formula & space group & system & method & surface formation energy [J/m²] \\
\hline
orthorhombic Ni$_{4}$Pd$_{5}$(001) & Immm & - & r2SCAN+rVV10 & 2.16 \\
trigonal Sr$_{9}$Pb$_{3}$O$_{2}$(10$\bar{1}$0) & P$\bar{3}$m1 & - & DFT-r2SCAN & 0.60 \\
tetragonal Mg$_{4}$TeSe$_{2}$S(103) & I$\bar{4}$2m & - & DFT-r2SCAN & 0.63 \\
cubic YPt$_{4}$Ag(311) & F$\bar{4}$3m & - & r2SCAN+rVV10 & 2.00 \\
InGeO3 & C2/m & (001) surface & DFT-r2SCAN & 1.38 \\
Sc4MgIn3 & Pmma & (110) surface & r2SCAN+rVV10 & 1.42 \\
hexagonal NaPt$_{3}$Ga$_{2}$(20$\bar{2}$1) & P6/mmm & - & DFT-r2SCAN & 1.17 \\
Cs2WO4 & Pnma & (101) surface & r2SCAN+rVV10 & 0.31 \\